Simulation summary

According to r2SCAN+rVV10, Cs4 I7 La1 in No. 12 has a La–I nearest-neighbor distance of 3.11 Å and a Cs–I nearest-neighbor distance of 3.70 Å.
According to r2SCAN, Ca3USc2As6 in C2/m has a U–As nearest-neighbor distance of 2.75 Å, a Sc–As nearest-neighbor distance of 2.79 Å and a Ca–As nearest-neighbor distance of 2.98 Å.
According to r2SCAN, ZrTi2Ga4 in I4/mmm has a dNN(Ga–Ga) of 2.55 Å, a dNN(Ti–Ti) of 2.72 Å and a Zr–Ga nearest-neighbor distance of 2.81 Å.
According to r2SCAN, Ba1 Pd2 Zn2 in No. 139 has a Pd–Zn nearest-neighbor distance of 2.57 Å and a Ba–Pd nearest-neighbor distance of 3.43 Å.
At the r2SCAN level, Cu1 Pt2 Sn1 in No. 59 shows a Pt–Cu nearest-neighbor distance of 2.73 Å and a Pt–Sn nearest-neighbor distance of 2.75 Å.
At the r2SCAN level, Au3 Nb12 Ru1 in No. 47 shows a dNN(Nb–Nb) of 2.52 Å, a Nb–Ru nearest-neighbor distance of 2.85 Å and a Nb–Au nearest-neighbor distance of 2.91 Å.
At the r2SCAN+rVV10 level, Ba1 Se2 in No. 12 shows a dNN(Se–Se) of 2.44 Å and a Ba–Se nearest-neighbor distance of 3.27 Å.
At the r2SCAN level, Al1 Y2 Zn2 in No. 65 shows a dNN(Zn–Zn) of 2.56 Å, a Zn–Al nearest-neighbor distance of 2.77 Å and an Y–Zn nearest-neighbor distance of 3.02 Å.
At the r2SCAN level, Pt2 Rh2 Y5 in No. 64 shows a dNN(Rh–Rh) of 2.70 Å, an Y–Pt nearest-neighbor distance of 2.90 Å and an Y–Rh nearest-neighbor distance of 2.91 Å.
According to r2SCAN, C5 Fe2 U3 in No. 139 has a dNN(C–C) of 1.46 Å, a Fe–C nearest-neighbor distance of 2.19 Å and a U–C nearest-neighbor distance of 2.33 Å.
According to r2SCAN+rVV10, K1 Se3 Si1 in No. 2 has a Si–Se nearest-neighbor distance of 2.20 Å and a K–Se nearest-neighbor distance of 3.31 Å.
At the r2SCAN level, In3 Y2 in No. 43 shows a dNN(In–In) of 3.00 Å and an Y–In nearest-neighbor distance of 3.20 Å.
At the r2SCAN+rVV10 level, C24H28N2 in No. 2 shows a C–H nearest-neighbor distance of 1.08 Å, a dNN(C–C) of 1.37 Å and a C–N nearest-neighbor distance of 1.41 Å.
According to r2SCAN+rVV10, Ba4 Br2 Cl1 P1 in No. 10 has a Ba–P nearest-neighbor distance of 3.10 Å, a Ba–Cl nearest-neighbor distance of 3.19 Å and a Ba–Br nearest-neighbor distance of 3.32 Å.
At the r2SCAN level, Ba3 Ge2 Mg1 in No. 72 shows a Mg–Ge nearest-neighbor distance of 2.91 Å and a Ba–Ge nearest-neighbor distance of 3.29 Å.
At the r2SCAN level, F10 Fr4 Np1 in No. 87 shows a Np–F nearest-neighbor distance of 2.12 Å and a Fr–F nearest-neighbor distance of 2.85 Å.